Calculated properties

[HSE06 on r²SCAN geometries] InGaZnO4 in the amorphous phase, In atom (neighbours O at 2.09, 2.17, 2.25, 2.26 and 2.50 Å; nearest metal Zn at 3.22 Å; 2.15 Å from the defect) with the most spin in its sphere at an O vacancy holding one H (charge 0; as H on metal; the missing O was bonded to 2 In, 1 Ga and 1 Zn; nearest metals In at 1.9 Å, In at 2.1 Å, Zn at 2.2 Å, Ga at 3.3 Å and Ga at 3.4 Å) (remark: not checked against measurements; a learned potential made the glass; it may ionize in a larger cell; this method's Ga and In couplings were 30 to 70% too small in two measured radicals; the isotropic part lacks core polarization; this form is never the stable one in HSE06): ¹¹⁵In isotropic hyperfine coupling constant = 3836 MHz, smallest-magnitude principal value of the ¹¹⁵In hyperfine tensor = 3752 MHz, ¹¹⁵In hyperfine coupling tensor principal component (intermediate in magnitude) = 3753 MHz, strongest principal hyperfine coupling to the indium-115 nucleus = 4004 MHz